HSE06 run on Ti2CSi (P63/mmc), +1.5% biaxial strain in the (0001) plane, other dimensions held (remark: without LO-TO splitting) finished: highest-frequency Γ mode without LO–TO splitting = 633 1/cm
r2SCAN+rVV10 run on hafnium titanium telluride Hf2TiTe6 (C2/m) (remark: without LO-TO splitting) finished: highest-frequency Γ mode without LO–TO splitting = 237 1/cm
HSE06 run on Ta5Fe intermetallic (P4/mmm), (100) biaxial strain, ε = -2.4% (remark: without LO-TO splitting) finished: highest-frequency Γ mode without LO–TO splitting = 240 1/cm
GGA-PBEsol run on ordered SnSi1.5Ge0.5C2 (I-4m2) (remark: without LO-TO splitting) finished: highest-frequency Γ mode without LO–TO splitting = 708 1/cm